DFT results

Compound  Symmetry  Case  Theory  Remark  Result  experimental value
LuNaSSe  I4₁md  neutral Na_Lu, 32-atom supercell  revTPSS  doubtful: the moment doesn't fit the electron count, so bands are partly filled on this k-mesh  calculated widest gap in the density of states around E_F 2.019 eV; calculated gap between the highest occupied and lowest unoccupied levels 0.000 eV  -
Sc₃Al₂N₅  Immm  -  r²SCAN  -  calculated bandgap 1.0 eV  -
NbV₂Si₆(001) slab  C222  19.2 Å thick film  PET-OMAD-S (machine-learned potential)  -  surface formation energy 2.2 J/m²  -
Ag₂CuSn(010) slab  P2₁/m  9.1 Å thick film  LDA  -  vacuum work function 4.7 eV  -
Nb₄C₃Si  P6₃/mmc  -  PBEsol  -  unit-cell parameter a 3.151 Å; length of lattice vector c 22.88 Å  -
CdTeMoO₆  P4̄2₁m  -  rev-vdW-DF2  -  calculated bandgap 3.0 eV  band gap = 3.59 eV (tetragonal)
Ga₂NAs  P3m1  -  PBE  -  E_form -0.1 eV/atom  -
red HgI₂  -  nanosheet, thickness of 3 layers  r2SCAN+D3(BJ)  -  electron affinity (EA) 4.6 eV  -